Computed values

At the HSE06@PBE level, BaSrZrSnO₆ in F4̄3m shows a theoretical band gap of 6.12 eV.

According to GFN1-xTB (tight binding), TaSi₃C₄ in P3m1 (+1.6% uniaxial strain along [11-20], other dimensions held) has a theoretical band gap of 0.00 eV.

At the r2SCAN+rVV10 level, IrPt in R3̄m shows a theoretical band gap of 0.00 eV.

At the DFT-PBE level, GeMgSeTe in P4/mmm shows a theoretical band gap of 0.00 eV.